Calculated properties

r2SCAN+rVV10 run on AuRa2I3 in P21/m, No. 11 finished: modulus of rigidity (G) = 10 GPa, tensile modulus = 27 GPa
DFT-r2SCAN run on Cu2Ce8PbO20 in I41/a, No. 88 finished: modulus of rigidity (G) = 54 GPa, tensile modulus = 145 GPa
r2SCAN+rVV10 run on Nb4Pt4In3Ga in I-42m finished: modulus of rigidity (G) = 70 GPa, tensile modulus = 186 GPa
DFT-r2SCAN run on Ta2HfB2C2 in R-3m, No. 166 finished: modulus of rigidity (G) = 228 GPa, tensile modulus = 548 GPa
DFT-r2SCAN run on MnSrTeO6 in P312, No. 149 finished: modulus of rigidity (G) = 54 GPa, tensile modulus = 138 GPa
r2SCAN+rVV10 run on ordered Mg0.8Cd0.2Te in P3m1, No. 156 finished: modulus of rigidity (G) = 13 GPa, tensile modulus = 35 GPa
r2SCAN+rVV10 run on Mg3SiO in P4/mbm, No. 127 finished: modulus of rigidity (G) = 70 GPa, tensile modulus = 165 GPa
DFT-r2SCAN run on Zr3C2Bi2 in R-3m, No. 166 finished: modulus of rigidity (G) = 34 GPa, tensile modulus = 86 GPa
r2SCAN+rVV10 run on La2Sr2Se5 in P-3m1, No. 164 finished: modulus of rigidity (G) = 14 GPa, tensile modulus = 36 GPa
DFT-r2SCAN run on Ti2TaC2Sb2 in R-3m finished: modulus of rigidity (G) = 24.8 GPa, tensile modulus = 65.1 GPa
r2SCAN+rVV10 run on Na4Rh2As4H in P4/mnc finished: modulus of rigidity (G) = 48 GPa, tensile modulus = 119 GPa
r2SCAN+rVV10 run on GaTeI in Pnma, No. 62 finished: modulus of rigidity (G) = 11 GPa, tensile modulus = 27 GPa
r2SCAN+rVV10 run on ScSiTe3 in R-3, No. 148 finished: modulus of rigidity (G) = 17 GPa, tensile modulus = 43 GPa
DFT-PBEsol run on Os3Zr3BP2 in P-62m, No. 189 finished: modulus of rigidity (G) = 126 GPa, tensile modulus = 324 GPa
DFT-r2SCAN run on Al4Co3Li2 in I4/mmm, No. 139 finished: modulus of rigidity (G) = 61 GPa, tensile modulus = 138 GPa
DFT-r2SCAN run on Zr3Sc5La2C2N8 in Cm, No. 8 finished: modulus of rigidity (G) = 93 GPa, tensile modulus = 233 GPa
DFT-r2SCAN run on Ga5Gd3O12 garnet finished: modulus of rigidity (G) = 86 GPa, tensile modulus = 223 GPa [experiment: shear modulus = 88 GPa (garnet, single crystal, average from measured elastic constants, Brillouin scattering), Young's modulus = 225 GPa (single crystal, undoped)]
DFT-r2SCAN run on Zn5I2O12 in P312 finished: modulus of rigidity (G) = 49 GPa, tensile modulus = 133 GPa
r2SCAN+rVV10 run on SnPbCl2F4 in Cm, No. 8 finished: modulus of rigidity (G) = 13 GPa, tensile modulus = 35 GPa
DFT-r2SCAN run on β-Ta2N finished: modulus of rigidity (G) = 163 GPa, tensile modulus = 415 GPa [experiment: Ta2N (P63/mmc): Young's modulus = 350 GPa (as-sputtered, less dense than annealed film, on sapphire, nanoindentation)]
r2SCAN+rVV10 run on ZrSe in I41md finished: modulus of rigidity (G) = 81 GPa, tensile modulus = 201 GPa
DFT-r2SCAN run on BaAc2Al2TiO9 in P63/mmc finished: modulus of rigidity (G) = 107 GPa, tensile modulus = 269 GPa
DFT-r2SCAN run on CoNaP in P4/nmm, No. 129 finished: modulus of rigidity (G) = 40 GPa, tensile modulus = 99 GPa
r2SCAN+rVV10 run on MoNbTe3I in C2/m, No. 12 finished: modulus of rigidity (G) = 17 GPa, tensile modulus = 44 GPa